{"formula": "Ti5Sn3 on AlN(0001)", "xc": "r2SCAN with HSE06 band edges", "remark": "this method failed its lab check", "n-type SBH [eV]": 2.12, "p-type SBH [eV]": 3.49}
{"formula": "MoO3 (100)/La2O2Se (0001) heterojunction", "xc": "r2SCAN+rVV10 with HSE06 band edges", "valence band offset ΔEv (positive if lower in La2O2Se) [eV]": -3.33, "conduction band offset ΔEc (positive if lower in La2O2Se) [eV]": -3.39}
{"formula": "MoSi2 contact to Si (110), with H segregated at the interface", "xc": "r2SCAN", "areal energy density of the interface [J m⁻²]": 1.72}
{"formula": "Ca2V2O7 (100) covered by ScTaO4 (010)", "xc": "r2SCAN+rVV10", "work of separation W_sep [J m⁻²]": 1.14, "closest atomic contact across the interface [Å]": 2.17, "interface dipole barrier [eV]": 0.21}
{"formula": "MgGeP2 (001)/AlAs (100) heterojunction, lattice match 2", "xc": "r2SCAN+rVV10 with HSE06 band edges", "remark": "not checked against measurements", "valence band offset ΔEv (positive if lower in AlAs) [eV]": -0.15, "conduction band offset ΔEc (positive if lower in AlAs) [eV]": -0.04}
{"formula": "F-43m AlAs(110) on Fm-3m K2Se(110)", "xc": "r2SCAN+rVV10 with HSE06 band edges", "valence band offset ΔEv (positive if lower in K2Se) [eV]": 1.57, "conduction band offset ΔEc (positive if lower in K2Se) [eV]": 0.59}
{"formula": "YOF (0001) covered by MgAg (110)", "xc": "r2SCAN+rVV10", "remark": "this method failed a lab check: work of separation", "work of separation W_sep [J m⁻²]": 0.51}
{"formula": "WIr contact to ZnS (110)", "xc": "r2SCAN with HSE06 band edges", "remark": "this method failed its lab check", "n-type SBH [eV]": 1.46, "p-type SBH [eV]": 1.90}
{"formula": "KxNa1−xTaO3 (x = 0.5)/BaTiO3, (001) orientation, at the in-plane lattice constant of AgSbO3", "xc": "a dielectric-dependent hybrid+SOC", "remark": "this method failed a lab check: barrier for electrons", "conduction band offset ΔEc (positive if lower in K0.5Na0.5TaO3) [eV]": -0.330}
{"formula": "Au3Rh on amorphous ZrO2", "xc": "r2SCAN", "remark": "a learned potential made the glass", "Φm of the separated electrode [eV]": 5.122, "unrelaxed interfacial separation energy per unit area [J m⁻²]": 0.859}
{"formula": "Pt/GaAs junction, Pt(001) on GaAs(001), with Mg_Ga at the interface", "case": "1.56 x 10^14 cm^-2", "xc": "r2SCAN", "remark": "the Fermi level reaches a band edge; an idealized interface; this method failed its lab check on Si and Ge", "n-type SBH [eV]": 0.93, "p-type Schottky barrier height [eV]": 0.03}
{"formula": "crystalline HfAlC2 electrode on a-Al2O3, with 2 O/nm² at the interface", "xc": "r2SCAN", "remark": "a learned potential made the glass", "Φm of the separated electrode [eV]": 4.386, "unrelaxed interfacial separation energy per unit area [J m⁻²]": 2.971}